DFT results

According to rev-vdW-DF2, ZrTiH2 (Pmmm) has a density of states within about 0.4 eV of the Fermi level of 0.608 states/eV per atom.
According to DFT (PBE), a neutral Nb vacancy (site 1 of 2) in Hf5Nb3N8 (P2/m) (32-atom cell) has a density of states within about 0.4 eV of the Fermi level of 0.268 states/eV per atom.
According to r2SCAN meta-GGA, a neutral Si monovacancy in ZrCo2Si2 (Fmmm, no. 69) (25-atom supercell, -1% in-plane biaxial strain, (110)-oriented in the ordered crystal's frame) has a density of states within about 0.4 eV of the Fermi level of 0.626 states/eV per atom.
According to r2SCAN meta-GGA, SnSi5 (P-3m1, no. 164) has a density of states within about 0.4 eV of the Fermi level of 0.065 states/eV per atom.
At the r2SCAN+SOC level, TaSi3C2Ge2 (Pm, no. 6) shows a density of states within about 0.4 eV of the Fermi level of 0.180 states/eV per atom.
At the DFT (PBE) level, NiTi (P4/mmm, no. 123) shows a density of states within about 0.4 eV of the Fermi level of 1.406 states/eV per atom, a Drude plasma energy (mean over directions) of 5.788 eV, a Drude plasma energy (in the basal plane) of 5.709 eV, a Drude plasma energy (along c) of 5.944 eV, a resistivity times mean free path, ρλ (mean over directions) of 5.320 10⁻¹⁶ Ω m² and a resistivity times mean free path, ρλ (in the basal plane) of 5.429 10⁻¹⁶ Ω m².
According to r2SCAN meta-GGA, a neutral Al-on-Ru antisite in RuRhAgAl (F-43m) (32-atom cell) has a density of states within about 0.4 eV of the Fermi level of 0.885 states/eV per atom.
According to DFT-LDA, Pt4GeSi3 (P21/m, no. 11) has a density of states within about 0.4 eV of the Fermi level of 0.267 states/eV per atom.
According to r2SCAN meta-GGA, W2Ta4CN5 (Pm, no. 6) has a density of states within about 0.4 eV of the Fermi level of 0.248 states/eV per atom.
At the DFT (PBEsol) level, anti-ThCr2Si2-type BiLa2O2 shows a density of states within about 0.4 eV of the Fermi level of 0.171 states/eV per atom.
According to DFT (PBEsol), a Zr-on-Ti substitution (site 1 of 2) in WTiN (Cm, no. 8) (11.1% Zr-doped) has a density of states within about 0.4 eV of the Fermi level of 0.394 states/eV per atom.
According to PBE+D3(BJ), a neutral Ti monovacancy in 1T-TiS2 (P-3m1, no. 164) (biaxially strained by +1.5% in the (0001) plane, cell of 27 atoms) has a density of states within about 0.4 eV of the Fermi level of 0.399 states/eV per atom.
At the DFT (PBEsol) level, NiFeB2 (Amm2, no. 38) shows a density of states within about 0.4 eV of the Fermi level of 0.459 states/eV per atom, a spin polarisation near the Fermi level of -4.67 % and a largest spin moment on one atom of 0.939 μB.
According to rev-vdW-DF2, a W-on-Mo substitution (site 2 of 2) in TiMo2NbN4 (P2/m, no. 10) (25% W-doped) has a density of states within about 0.4 eV of the Fermi level of 0.343 states/eV per atom.
According to DFT (PBEsol), a Hf-on-Ti substitution (next to 3 C and 3 N) in Ti3CN2 (P-3m1, no. 164) (16.7% Hf-doped) has a density of states within about 0.4 eV of the Fermi level of 0.351 states/eV per atom.
At the LAK level, Ti2SiGe (Pmmm, no. 47) shows a density of states within about 0.4 eV of the Fermi level of 0.533 states/eV per atom.
At the DFT (PBE) level, a neutral Si monovacancy (10-fold site) in CoTiGe2Si2 (R3m, no. 160) (24-atom host supercell) shows a density of states within about 0.4 eV of the Fermi level of 0.452 states/eV per atom.
According to DFT (PBEsol), neutral Xe in an interstitial position in Ag3AsO4 (P-43n, no. 218) (32-atom host supercell) has a density of states within about 0.4 eV of the Fermi level of 0.214 states/eV per atom.
According to GFN1-xTB (tight binding), GeSi3C3Sn (P3m1) has a density of states within about 0.4 eV of the Fermi level of 0.091 states/eV per atom.
According to revTPSS, a neutral O interstitial in TaMoN2 (Pmm2) (32-atom cell) has a density of states within about 0.4 eV of the Fermi level of 0.389 states/eV per atom.
According to DFT (PBEsol), Mg6SnAs (Amm2) has a density of states within about 0.4 eV of the Fermi level of 0.369 states/eV per atom.
According to DFT-LDA, a Ga-on-Zn substitution in ZnSiAs2 (R3m, no. 160) (25% Ga-doped) has a density of states within about 0.4 eV of the Fermi level of 0.191 states/eV per atom.
According to DFT-LDA, Ni substituting for Si in Ta2Si (I4/mcm) (1 in 8) has a density of states within about 0.4 eV of the Fermi level of 0.575 states/eV per atom.
According to optB88-vdW, a Bi-on-Zr substitution in TiZrSe4 (P2/m, no. 10) (doped at 1 in 4, biaxially strained by +2.4% in the (100) plane) has a density of states within about 0.4 eV of the Fermi level of 0.220 states/eV per atom.
According to DFT-LDA, a sheet of ZrTaSnS6 has a density of states within about 0.4 eV of the Fermi level of 0.262 states/eV per atom.
At the DFT-LDA level, a neutral Zr monovacancy (site 2 of 4) in Zr6CN5 (P2/m, no. 10) (24-atom host supercell) shows a density of states within about 0.4 eV of the Fermi level of 0.241 states/eV per atom.
According to DFT-LDA, a neutral Si monovacancy (site 3 of 4) in Si4GeSn3 (R3m, no. 160) (32-atom host supercell) has a density of states within about 0.4 eV of the Fermi level of 0.186 states/eV per atom.
At the DFT (PBEsol) level, a neutral Co-on-Si antisite (next to 3 Co, 1 Ni and 6 Si) in Ni2CoSi6 (P-3m1, no. 164) (36-atom host supercell) shows a density of states within about 0.4 eV of the Fermi level of 0.305 states/eV per atom, a spin polarisation near the Fermi level of -10.19 %, a net spin moment of the cell of 1.578 μB and a largest spin moment on one atom of 1.121 μB.
At the r2SCAN meta-GGA level, a Pb-on-Al substitution (6-fold site) in Al3S4 (I41/amd, no. 141) (substitution level 1/12) shows a density of states within about 0.4 eV of the Fermi level of 0.205 states/eV per atom.
At the DFT-LDA level, a neutral Si-on-Co antisite in CaF2-type CoSi2 (24-atom host supercell) shows a density of states within about 0.4 eV of the Fermi level of 0.246 states/eV per atom.
At the LAK level, Si5C (I-4m2, no. 119) shows a density of states within about 0.4 eV of the Fermi level of 0.025 states/eV per atom.
At the optB86b-vdW level, RuWO4 (P-421m, no. 113) shows a density of states within about 0.4 eV of the Fermi level of 0.292 states/eV per atom.